Simulation summary

SrSnF₆ (#166); r²SCAN0; theoretical band gap: 8.59 eV
BaPtGe₃ (#42); HSE06; theoretical band gap: 0.00 eV